DFT results

O-vacancy defect near the interface of an amorphous Al2O3 film on amorphous InGaZn4O7, 0.2 Å into the amorphous Al2O3 from interface 1, total charge 0, reaction: the O vacancy + H2 → 2 H on its cations by RPBE + transition-state theory with a kT/h prefactor (remark: one path at one site in one model; not checked against measurements) => log10 of the ZPE-corrected forward rate constant in s⁻¹ at 125 °C 2.6, log10 of the ZPE-corrected forward rate constant in s⁻¹ at 400 °C 7.1, log10 of the ZPE-corrected reverse rate constant in s⁻¹ at 125 °C -0.8, log10 of the ZPE-corrected reverse rate constant in s⁻¹ at 400 °C 5.0
an O vacancy near the interface of amorphous SiO2 on amorphous InGaZnO4 (model 2), 1.3 Å into the amorphous InGaZnO4 from interface 2, total charge +1, reaction: H in the O vacancy → the vacancy + H on a nearby anion by HISS + transition-state theory with a kT/h prefactor (remark: one path at one site in one model; not checked against measurements) => log10 of the ZPE-corrected forward rate constant in s⁻¹ at 125 °C -3.0, log10 of the ZPE-corrected forward rate constant in s⁻¹ at 400 °C 3.8
N3≡Si• dangling bond near the Si3N4/Al0.25Ga0.75N polar-face interfaces, 1.0 Å into the amorphous Si3N4 from interface 2, the N face, (000-1), of Al0.25Ga0.75N against Si3N4, total charge 0, reaction: Si• + H2 → Si-H + H by r²SCAN + transition-state theory with a kT/h prefactor (remark: one path at one site in one model; not checked against measurements) => log10 of the ZPE-corrected forward rate constant in s⁻¹ at 125 °C 7.6, log10 of the ZPE-corrected forward rate constant in s⁻¹ at 400 °C 10.0
S vacancy near the a-Al2O3/monolayer-MoS2 interface, 1.5 Å into the monolayer MoS2 from interface 1, total charge 0, reaction: the S vacancy + H2 → 2 H on its cations by r²SCAN+rVV10 + transition-state theory with a kT/h prefactor (remark: one path at one site in one model; a lower spin state wasn't relaxed; not checked against measurements) => log10 of the ZPE-corrected forward rate constant in s⁻¹ at 125 °C 4.3, log10 of the ZPE-corrected forward rate constant in s⁻¹ at 400 °C 8.0, log10 of the ZPE-corrected reverse rate constant in s⁻¹ at 125 °C 1.4, log10 of the ZPE-corrected reverse rate constant in s⁻¹ at 400 °C 6.3